* monoclinic ScNi9In2 [C2/m]: PBEsol mean density of states in a window of roughly ±0.4 eV centred on EF 1.141 states/eV per atom, spin polarisation near the Fermi level -17.84 %, largest local magnetic moment (spin contribution) 0.278 Bohr magnetons
* tetragonal MgZn5O6 [P-4m2], neutral interstitial oxygen (O_i), 48-atom cell, from the pure elements: PBEsol energy of formation 1.7 eV
* orthorhombic BaBF5 [Pmn21]: HSE06 calculated minimum direct band gap 9.868 eV
* orthorhombic Pt5NiGe3(010) slab [Amm2], 17.3 Å film: r2SCAN+rVV10 mean density of states in a window of roughly ±0.2 eV centred on EF 0.269 states/eV per atom
* Cr3W3Pt2 [R32]: r2SCAN magnetic moment per atom 0.5 μ_B/atom
* orthorhombic TiRh2(100) slab [Pnma], 10.5 Å film: optB86b-vdW electron work function 4.4 eV
* triclinic BaWN3 [P1], substitutional carbon impurity at the nitrogen site (C_N) (site 6 of 6), 8.33% C: WC (remark: doubtful: the moment doesn't fit the electron count, so bands are partly filled on this k-mesh) net spin magnetic moment per cell 0.667 Bohr magnetons, largest local magnetic moment (spin contribution) 0.175 Bohr magnetons
* BaMg5Pt2 [Immm], (010) surface, 12.2 Å film: PBEsol electron work function 3.2 eV
* monoclinic CoAlCl6 [C2], 2D form, 2 layers: HSE06 conduction band minimum below the vacuum level 5.0 eV
* orthorhombic IrBiS(100) slab [Pca21], 6.1 Å film: rVV10 conduction band minimum below the vacuum level 4.5 eV
* pseudo-hollandite TlCr5S8, neutral chromium vacancy (V_Cr) (site 1 of 3), 28-atom cell: LDA (remark: not the ground state) net spin magnetic moment per cell 24 Bohr magnetons, largest local magnetic moment (spin contribution) 3.150 Bohr magnetons
* trigonal ordered Mg0.25Zn0.75S0.5Se0.5 [P3m1], neutral interstitial zinc (Zn_i), 64-atom cell: r2SCAN maximum host-atom displacement 0.274 Å
* CsK2Cl3 [Immm], (010) surface, 13.1 Å film: vdW-DF-C09 calculated minimum direct band gap 5.059 eV
* tetragonal NbRuRhAl(110) slab [P4mm], 6.3 Å film: PET-OMat-S (machine-learned potential) E_surf 2.0 J/m²
* monoclinic InGa5Te3Se3 [Cm], 2D form, 1 layer: r2SCAN+D3(BJ)+SOC calculated minimum direct band gap 1.793 eV
* tetragonal MgSc5Ir4(101) slab [P4/mmm], 12.3 Å film: HSEsol electron work function 3.6 eV
* hexagonal BaAuCu [P-6m2], substitutional lithium impurity at the gold site (Li_Au), 1 in 8: HSE06 (remark: doubtful: it includes the strain energy of another functional's geometry) ΔE_sub 1.3 eV
* tetragonal ordered WPd6In0.5Ga0.5 [I4/mmm]: r2SCAN ρ_calc 12.53 g/cm3, mean nearest-neighbour (NN) spacing 2.733 Å, cell parameter a 5.539 Å, c 15.81 Å, average distance from In to its 12 nearest neighbors 2.825 Å, average distance from Ga to its 12 nearest neighbors 2.807 Å
* orthorhombic Ga2GeO5 [Pnnm], substitutional cadmium impurity at the gallium site (Cd_Ga) (6-fold site), 1 in 8: PBEsol+D3(BJ) (remark: doubtful: it includes the strain energy of another functional's geometry) ΔE_sub 4.0 eV
* monoclinic Ru2O5 [C2/c], substitutional sulfur impurity at the oxygen site (S_O) (site 2 of 3), 1 in 20: PBEsol mean density of states in a window of roughly ±0.4 eV centred on EF 0.638 states/eV per atom
* rhombohedral SrSnS3(11-20) slab [R-3], 13.6 Å film: r2SCAN+rVV10 E_vac − E_VBM 6.1 eV
* WMoSi2 [P4mm], Hf substituting for Mo, 1 in 8: r2SCAN mean density of states in a window of roughly ±0.4 eV centred on EF 0.321 states/eV per atom
* chalcopyrite AgAlS2 [I-42d], neutral Ag vacancy, 40-atom cell, from the pure elements: HSE06 (remark: doubtful: it includes the strain energy of another functional's geometry) energy of formation 2.0 eV
* Ba2Bi [I4/mmm], (100) surface, 7.8 Å film: LDA (remark: doubtful: it includes the strain energy of another functional's geometry) E_surf 0.7 J/m²